Simulation summary

When SrCoZr2N4 (#63) is calculated with r²SCAN, the paramagnetic Curie–Weiss temperature is -343 K. We ran r2SCAN+U on NaMn2H2Si3BO11 (#2) and found that its second-order elastic constant C44 is 36.8 GPa, its second-order elastic constant C55 is 42.7 GPa, its second-order elastic constant C66 is 50.2 GPa, its second-order elastic constant C14 is -11.9 GPa, its second-order elastic constant C15 is -4.4 GPa and its second-order elastic constant C16 is -2.0 GPa. When EuYIn2 (#123) is calculated with r²SCAN, the occupation n_5d per Eu atom is 1.7, the centroid of the occupied Eu 5d PDOS (EF = 0) is -2.34 eV, the occupation n_4f per Eu atom is 6.8, the centroid of the occupied Eu 4f PDOS (EF = 0) is -0.46 eV, the occupation n_4d per Y atom is 2.0 and the centroid of the occupied Y 4d PDOS (EF = 0) is -1.93 eV. We ran r²SCAN on Co2AlSi (P4/mmm) and found that its cobalt electric field gradient (Vzz) is -1.50 ×10²¹ V/m², its cobalt electric field gradient (EFG) asymmetry parameter is 0.10, its Co NQCC (absolute value) is 15.3 MHz, its highest zero-field quadrupole resonance frequency of the Co nuclei is 3.27 MHz, its aluminum electric field gradient (Vzz) is -1.12 ×10²¹ V/m² and its aluminum electric field gradient (EFG) asymmetry parameter is 0.00. We ran r²SCAN on Ba2Pt4CuSn3 (#115) and found that its Fermi-level density of states g(EF) in the presence of SOC is 0.52 per eV per atom. When NiInZrTe3 (#11) is calculated with HSE, the calculated bandgap energy is 0.00 eV. We ran r2SCAN+rVV10 on Rb3GaCl6 (#36) and found that its E_f is -1.92 eV per atom. We ran r²SCAN on Ba2Pd3AgGa4 (#115) and found that its occupation n_4s per Ga atom is 1.4, its centroid of the occupied Ga 4s PDOS (EF = 0) is -6.15 eV, its occupation n_4p per Ga atom is 2.2 and its centroid of the occupied Ga 4p PDOS (EF = 0) is -2.49 eV. We ran r²SCAN on MnCoRuZn (#216) and found that its σ_abs/V for a small spherical nanoparticle in water at λ = 400–700 nm is 10 μm²/μm³ and its σ_abs/V for a small spherical nanoparticle in water at λ = 700–1350 nm is 3.6 μm²/μm³. We ran r²SCAN on Y3Sc (P63/mmc) and found that its optical reflectivity R at 450 nm is 57 %, its optical reflectivity R at 550 nm is 53 %, its optical reflectivity R at 633 nm is 54 % and its optical reflectivity R at 650 nm is 53 %. When Cs2(N3)Cl (#127) is calculated with r2SCAN+rVV10, the energy above the convex hull is 1 meV atom⁻¹, the cohesive energy (E_coh) is 3.82 eV per atom and the density is 3.77 g/cc. When Pd2CuAl (#123) is calculated with r²SCAN, the σ_abs/V for a small spherical nanoparticle in water at λ = 400–700 nm is 19 μm²/μm³ and the σ_abs/V for a small spherical nanoparticle in water at λ = 700–1350 nm is 3.9 μm²/μm³. We ran r²SCAN on Hf2ZrInC (#123) and found that its N_5d(EF) of Hf in states/(eV·Hf atom) is 0.66, its N_4d(EF) of Zr in states/(eV·Zr atom) is 0.80, its N_5s(EF) of In in states/(eV·In atom) is 0.001, its N_5p(EF) of In in states/(eV·In atom) is 0.034 and its N_2p(EF) of C in states/(eV·C atom) is 0.051. When Co3AuN (Pm-3m) is calculated with r²SCAN, the local magnetic moment on Co is 1.62 μ_B, the local magnetic moment on Au is 0.04 μ_B and the local magnetic moment on N is 0.13 μ_B. We ran r²SCAN on HfRh3Zn2 (#164) and found that its N_5d(EF) of Hf in states/(eV·Hf atom) is 0.22, its N_4d(EF) of Rh in states/(eV·Rh atom) is 0.31 and its N_3d(EF) of Zn in states/(eV·Zn atom) is 0.008. When NaSrCrO4 (P21/m) is calculated with r2SCAN+U, the average volume of sodium atoms by Bader partitioning is 8.7 Å3, the average volume of strontium atoms by Bader partitioning is 17.3 Å3, the average volume of chromium atoms by Bader partitioning is 7.5 Å3 and the average volume of oxygen atoms by Bader partitioning is 17.4 Å3. We ran r²SCAN on PaZrCo2 (#38) and found that its zirconium electric field gradient (Vzz) is -1.57 ×10²¹ V/m², its zirconium electric field gradient (EFG) asymmetry parameter is 0.21, its Zr NQCC (absolute value) is 6.67 MHz and its highest zero-field quadrupole resonance frequency of the Zr nuclei is 1.98 MHz. When MgNi4Ga8 (#139) is calculated with r²SCAN, the N_3d(EF) of Ni in states/(eV·Ni atom) is 0.46, the N_4s(EF) of Ga in states/(eV·Ga atom) is 0.072 and the N_4p(EF) of Ga in states/(eV·Ga atom) is 0.26. When SrSn4Se8 (R-3m) is calculated with r2SCAN+rVV10, the mean atomic volume is 30.5 Å3/atom. We ran r²SCAN on MgSeO3 (Pnma) and found that its average QTAIM charge of Mg is 1.77 e, its average QTAIM charge of Se is 2.07 e and its average QTAIM charge of O is -1.28 e. We ran r²SCAN on Mg4Pt2Zn (#166) (remark: metallic, and in good metals electrons carry most of the heat) and found that its B/G is 3.41, its longitudinal sound velocity is 4.02 km s⁻¹, its transverse wave speed cT is 1.85 km s⁻¹, its Debye-averaged speed of sound is 2.08 km s⁻¹, its Debye temperature θD is 238 K and its κ_min is 0.63 W/(m·K). We ran r2SCAN shifted to the HSE06 gap on Nd3NiAlS7 (#173) and found that its n(E ⊥ c) at 589 nm is 2.56 and its real part of the refractive index for E ∥ c at 589 nm is 2.60. When ZnCoO3 (#15) is calculated with r2SCAN+U, the paramagnetic Curie–Weiss temperature is -45 K. We ran r²SCAN on AcCu2GeSi (I4mm) and found that its density of states at the Fermi energy is 0.29 per eV per atom. We ran r²SCAN on Y2PtGa8 (#123) and found that its Fermi-level density of states g(EF) in the presence of SOC is 0.34 per eV per atom. When Ni3Au2Zn4 (C2/m) is calculated with r²SCAN, the G is 46.3 GPa, the E-modulus is 127 GPa, the negative ratio of transverse to axial strain is 0.37, the density is 11.6 g/cc, the hydrostatic bulk modulus is 159 GPa and the Ranganathan–Ostoja-Starzewski anisotropy index is 1.6. When Hf4IrAu (P4/mmm) is calculated with r²SCAN, the bare intraband plasma frequency ħω_p is 3.72 eV, the minimum Drude plasma frequency over polarization directions is 2.52 eV, the lowest plasmon energy is 13.83 eV, the solar absorptance of an opaque sample is 43 %, the VLT (10 nm film) is 23 % and the hyperbolic window width is 0.00 eV. We ran r²SCAN on BaMgSi (#62) and found that its G is 22.3 GPa, its E-modulus is 55.0 GPa, its negative ratio of transverse to axial strain is 0.23, its density is 3.76 g/cc, its hydrostatic bulk modulus is 29.2 GPa and its Ranganathan–Ostoja-Starzewski anisotropy index is 3.8. Experiment gives BaMgSi (anti-PbFCl type, P4/nmm) a density of 3.81 g/cm³ (directly measured density). We ran r2SCAN+U on Pu2Ti2O7 (#12) and found that its energy above the convex hull is 99 meV atom⁻¹ and its density is 6.58 g/cc. We ran r2SCAN shifted to the HSE06 gap on BaPo(BO3)2 (#148) and found that its n∞ is 1.90, its ε∞ is 3.61, its index of refraction at 589 nm is 1.94, its long-wavelength Δn is 0.089, its birefringence at 589 nm is 0.102 and its Vd is 29. When BaInVF6 (#156) is calculated with r2SCAN+U, the electron DOS effective mass is 10 m_e, the NC (300 K) is 8.4e+20 cm⁻³, the energy of the next same-spin conduction band above the lowest conduction band is 1.93 eV, the energy separation to the opposite-spin conduction band minimum is 1.17 eV, the effective hole mass is 5.1 m_e and the density of states effective mass of holes is 8.3 m_e. We ran r2SCAN+U+rVV10 shifted to the HSE06 gap on TlMgTiCl6 (#9) and found that its nb(589 nm) is 1.85, its refractive index for 589 nm light polarised at an angle of 9° to the a-axis is 1.86 and its refractive index at 589 nm nearly normal to the ab plane is 1.88.